compound, space group, case, functional, remark, result
a-InGaZnO (In:Ga:Zn = 2:1:1), -, "Ga atom (bonded to 5 O; 2.68 Å from the defect) at an O vacancy (charge +2; the missing O was bonded to 3 In; nearest metals In at 2.2 Å, In at 2.5 Å, Ga at 2.7 Å, Zn at 2.7 Å and Zn at 2.8 Å)", DFT-r2SCAN, such values missed their lab check; a learned potential made the glass; includes a lasting rearrangement of the glass, gallium-71 quadrupolar coupling C_Q 10.2 MHz; EFG tensor asymmetry 0.60
amorphous In-Ga-Zn oxide (In:Ga:Zn = 1:1:2), -, "O atom (bonded to 1 In, 1 Ga and 2 Zn; 3.55 Å from the defect) at interstitial H (charge +1; as a hydroxyl; nearest metals Ga at 2.3 Å, Zn at 2.4 Å, Ga at 2.7 Å, Zn at 2.9 Å and Ga at 3.6 Å)", DFT-r2SCAN, "not checked against measurements; a learned potential made the glass; without the cell's charged background, about 0.2 eV higher per unit of positive charge; with the core hole its sign may differ", initial-state ΔBE(O 1s) vs. the O mean in the defect-free film 0.25 eV; initial-state O 1s core-level binding energy shift relative to the same atom in the defect-free structure -0.01 eV
the gas-phase ion-pair formation e⁻ + AlH(NEtMe2) → AlH⁻ + NEtMe2⁺ + e⁻, -, -, r2SCAN-D4//ωB97X-D3(BJ), not checked against measurements, thermochemical onset at 0 K 7.71 eV
H3PO4 attack on the phosphosilicate glass (PSG) model cluster Si(OH)3-OPO(OH)2 in water with rupture of the Si–O bond, -, "3 further explicit waters, etchant at 1 mol/L, associative path", LC-ωPBE-D3(BJ)/SMD//B3LYP-D4, this method missed its lab check, "reactant-complex free energy at 25 °C, referenced to the free reactants -7.2 kJ/mol; relative Gibbs energy of TS1 (Si-O formation, 25 °C, separated reactants taken as zero) 17.9 kJ/mol; free energy ΔG of the reaction intermediate referenced to infinitely separated reactants (adduct, 25 °C) 12.2 kJ/mol; ΔG‡(TS2) with respect to the separated reactants for Si–O bond scission at 25 °C 21.5 kJ/mol; Gibbs energy ΔG of the post-reactive complex relative to the reactants at infinite separation (25 °C) -1.4 kJ/mol"
interstitial Cu inside the layer in free-standing monolayer 2H-MoTe2, -, -, r2SCAN+rVV10, such values missed their lab check, (0/+) donor level above the valence band 0.41 eV; (0/+) donor level below the conduction band 0.76 eV; ε(+1/0) vs. vacuum -4.66 eV; (-/0) acceptor level above the valence band 0.99 eV; (-/0) acceptor level below the conduction band 0.18 eV; ε(0/-1) vs. vacuum -4.08 eV
c-CH2CH2CH2CHCH on Al3Sc(111) with mixed Al/Sc termination, -, -, rev-vdW-DF2, this method missed its lab check on binding energies, "ΔG_ads (harmonic approximation, 200 °C, 10 Pa) 0.48 eV; ΔG_ads (harmonic approximation, 300 °C, 10 Pa) 0.76 eV; ΔG_ads (harmonic approximation, 400 °C, 10 Pa) 1.03 eV"
otherwise clean Si(001)-2×1, -, "band of the Ge-Cl stretch of Cl bonded to Ge (one mode per cell) at the reacting site before the step Cl* + H* → HCl(g) (at the two atoms of one dimer (Ge-Cl and Ge-H)), 2.4 nm² cell", r2SCAN+rVV10, -, mean bond length ⟨r⟩ of the stretching bonds 2.186 angstrom; bond-parallel Cartesian force constant k_∥ between the two bonded atoms 11.5 eV/Å²
polar orthorhombic (Pca21) ZrO2 with Ga on 12.5% of the cation sites and compensating vacancies on 3.12% of the O sites, -, "(111) film at +2% biaxial strain, one quasi-random Zr28Ga4O62 cell, single domain, axis 1 the long one and 3 along the polarization as counted from fluorite", DFT-PBEsol, not checked against measurements; the polar phase is strongly distorted, "effective thin-film piezoelectric coefficient d33,f (substrate-clamped, along the surface normal) 1.93 pm/V"
orthorhombic Hf0.5Zr0.5O2 between TiN(111) electrodes with 5.6 more O per nm², -, "Al on Ti's site (in the electrode's outer plane that the polarization points towards; nearest its centre are Al at 0.0 Å, O at 1.9 Å and O at 1.9 Å) in a stack", PBEsol on r2SCAN geometries, atoms' shifts narrowly missed their lab check; one small model of the interface; the oxide has a head-to-head domain wall, "defect-induced initial-state O 1s binding-energy shift for one atom 1.9 Å from the defect center (lower-valued of 2 site types at that distance) -0.12 eV; initial-state O 1s core-electron binding energy shift (ΔCEBE) induced by the defect on one atom lying 1.9 Å from its centre, the higher in value of 2 classes at that radius -0.05 eV; defect-induced N 1s XPS binding energy shift in the initial-state approximation, averaged over the 2 atoms forming the lower-valued of 2 sets located 2.0 Å from the center of the defect -0.29 eV; initial-state N 1s core-electron binding energy shift (ΔCEBE) induced by the defect on one atom lying 2.0 Å from its centre, the higher in value of 2 classes at that radius -0.24 eV; defect-induced initial-state ΔE_B(O 1s) for one atom at a distance of 2.1 Å from the defect center -0.06 eV; defect-induced initial-state Ti 2p binding-energy shift for one atom 3.0 Å from the defect center (lower-valued of 2 site types at that distance) -0.03 eV"
adsorbate-free Mo(110), -, "C atom (bonded to 3 H and Si; one of 2 alike) of intact adsorbed SiMe2(NMe2)2, coverage 0.89 per nm²", RPBE ΔSCF on r2SCAN+rVV10 geometries, "its lab check passed, but had no case like this; at best metastable, as a reacted form is lower; the hole is probably overscreened in this small cell", C 1s XPS peak position on a Fermi-referenced binding-energy scale calibrated with one measured line 284.70 eV
H2O2 adsorbed on the clean RuAl(110) surface, -, "coverage 1.00 per nm², intact", r2SCAN+rVV10, "this method missed its lab check; at best metastable, as a reacted form is lower in r2SCAN+rVV10", adsorption energy E_ads (negative = exothermic) -0.83 eV
the reaction AlH2(CH2CHCH2)* → AlH(CH2CHCH2)* + H* on Al/Ir-terminated IrAl(110), -, -, rev-vdW-DF2, this method missed its lab check, TS energy vs. gas-phase reactant -3.60 eV
gaseous FeI(CO)4, -, name: tetracarbonyliodoiron, PBE0-D3(BJ)//ωB97X-D3(BJ), not checked against measurements, vertical ionization potential 8.20 eV; adiabatic ionisation potential (AIP) 8.10 eV
the reaction CH2NCH2* → CH2NCH* + H* on Ni/Si-terminated NiSi(111), -, -, rev-vdW-DF2, -, C-H bond length in the transition state (breaking bond) 1.76 angstrom; TS imaginary mode frequency with a frozen slab (absolute value) 743 cm^-1; net Bader charge of the adsorbate at the transition state -1.92 e; ZPE correction to the forward barrier -0.22 eV
reaction Co(iPr-amd)2* → Co(CH3CH(CH3)NC(CH2)NCH(CH3)CH3)(iPr-amd)* + H* on Si-terminated CoSi2(111), -, "iPr-amd: N,N'-diisopropylacetamidinate", RPBE//rev-vdW-DF2, "may be bound too weakly, as this method favours another spin; the reactant is unbound in this method, so this means little", E_a from the adsorbed reactant 1.04 eV
a-SiO2 slab with 4.1 surface OH per nm², -, "reaction O-H* + HfCl4 → O-HfCl3* + HCl at a full inhibitor layer of butanoic acid (bound by nPrCOOH + OH* → C4H7O2* + H2O; 3.4 per nm²), less one molecule per cell,, 1.45 nm² cell", optB88-vdW//r2SCAN+rVV10, not checked against measurements; one patch of a glass that a learned potential made; the slab has a lower form, E(adsorbed products) − E(separated reactants) -1.25 eV
amorphous In-Zn-O with In:Zn = 1:5, -, "O atom (bonded to 1 In and 4 Zn; to 4 Zn without the defect; 2.51 Å from the defect) at interstitial H (charge -1; as H on metal; nearest metals Zn at 1.6 Å, Zn at 1.9 Å, Zn at 2.4 Å, Zn at 2.4 Å and Zn at 2.9 Å)", DFT-r2SCAN, such values missed their lab check; a learned potential made the glass; usually not the lowest form at this charge, ¹⁷O C_Q 0.75 MHz; EFG tensor asymmetry 0.69
TiAl3, I4/mmm, "dissolved Pt, rich limits set by the pure elements or spontaneous vacancies, ignoring other compounds", PBEsol on r2SCAN geometries, the same calculation in r2SCAN missed its lab check; this route is in doubt, "equilibrium activation energy Q for diffusion via Al vacancies in the Ti-rich limit, measured from its lowest-energy site 3.11 eV; activation energy for Al-vacancy-mediated diffusion at equilibrium under Al-rich conditions, referenced to the most stable site 4.30 eV"
zircon-type hafnium orthosilicate, -, "H_i-P_Si, charge 0, Cs symmetry", DFT-r2SCAN, -, P-H bond distance at the defect site 1.386 angstrom; total spin magnetic moment 0 μB
a-InGaZnO4 (cooling rate 270 K/ps), -, "O atom (bonded to 2 In and 2 Zn; 2.91 Å from the defect) at interstitial H (charge +1; as a hydroxyl; nearest metals Zn at 2.5 Å, Ga at 2.6 Å, In at 2.6 Å, Zn at 2.9 Å and In at 3.1 Å)", LAK on r2SCAN geometries, such values missed their lab check; a learned potential made the glass, ¹⁷O C_Q 2.89 MHz
CH2CNC(a) → CH2C(a) + CN(a) on the nickel (111) surface, -, -, RPBE//rev-vdW-DF2, -, E_a from the adsorbed reactant 0.40 eV
RuO4 adsorbed on Ru(0001) with a precoverage of 7.9 NH nm⁻², -, 1.02 nm² cell, rev-vdW-DF2, "this method missed its lab check on clean surfaces; the layer rearranges into a higher form than its reference, and a lower one may exist; an adsorbed state may be short-lived", E_ads (negative if bound) -3.51 eV
the aqueous cleavage of the Si-N bond of Si(OH)3-NHBH2 (a cluster model of SiBN) by acid hydrolysis with H3O⁺, -, "3 further explicit waters, etchant at 1 mol/L, associative path", ωB97M-V/C-PCM//B3LYP-D4, "this method missed its lab check; probably too high, as the hydronium must stay beside the bond; ωB97M-V's Si-N barriers are far below those from measured etch rates", Gibbs free energy of activation ΔG‡ at 25 °C for the greatest climb from the reactants or any previously reached minimum 88.6 kJ/mol; log10(k_Eyring/s⁻¹) per bond at 25 °C with 1 mol/L etchant -2.7
isolated Ru adatom on Ta(110) with 25% Cr in the top layer, -, -, DFT-PBEsol, the same calculation in r2SCAN+rVV10 missed its lab check on metal adatoms; the added element's arrangement is assumed, energy change on adsorbing an isolated atom on the surface (negative if bound) -7.943 eV